First-principles data

According to PBEsol, Rh2Ru in P-3m1 has a V/N of 13 Å³ per atom.